Computed values

LaCoRuGe2 [I-4m2] by r²SCAN => λ_dip (reflectance) 410 nm, dip reflectivity R_dip 37 %
Y4Bi2AsP [P2/m] by r²SCAN+rVV10 => λ_dip (reflectance) 580 nm, dip reflectivity R_dip 33 %
HfTiCN [R3m] by r²SCAN => λ_dip (reflectance) 570 nm, dip reflectivity R_dip 22 %
La2PtAl6Ge4 [R-3m] by r²SCAN => λ_dip (reflectance) 480 nm, dip reflectivity R_dip 44 %
Zr2OsSi2 [P4/mbm] by r²SCAN => λ_dip (reflectance) 490 nm, dip reflectivity R_dip 44 %
CaCuSb2 [P4/nmm] by r²SCAN => λ_dip (reflectance) 470 nm, dip reflectivity R_dip 20 %
Ni3AgSi6 [R-3m] by r²SCAN => λ_dip (reflectance) 460 nm, dip reflectivity R_dip 46 %
Sr2Ru2CP2 [C2/m] by r²SCAN => λ_dip (reflectance) 520 nm, dip reflectivity R_dip 37 %
TmSnGe [Cmcm] by r²SCAN => λ_dip (reflectance) 530 nm, dip reflectivity R_dip 49 %
La3NiIr [C2/m] by r²SCAN => λ_dip (reflectance) 440 nm, dip reflectivity R_dip 45 %
NbRuGa [P-62m] by r²SCAN => λ_dip (reflectance) 390 nm, dip reflectivity R_dip 54 %
Hf3Ru3Ge2Si [P-62m] by r²SCAN => λ_dip (reflectance) 490 nm, dip reflectivity R_dip 46 %